Simulation summary

At the DFT-PBE level, fluorite-type CoSi2 [Fm-3m] (+1.2% biaxial strain in the (001) plane) shows a density of states N(E) averaged over approximately EF ± 0.2 eV of 0.355 states/eV per atom, an average vF of 7.244 10⁵ m/s, an E(ε) − E(0) of 2.099 meV/atom and an average in-plane normal stress (+ tensile, − compressive) of 2.281 GPa. At the DFT-PBEsol level, Mo4N3 [I4/mmm] shows a density of states N(E) averaged over approximately EF ± 0.2 eV of 0.880 states/eV per atom. At the DFT (LDA) level, CSi₃ [P4̄m2, no. 115] (strained +0.75% in shear between [100] and [001]) shows a density of states N(E) averaged over approximately EF ± 0.2 eV of 0.142 states/eV per atom. At the DFT-r2SCAN level, AuSb4 [Ccce] (remark: doubtful) shows a density of states N(E) averaged over approximately EF ± 0.2 eV of 0.415 states/eV per atom.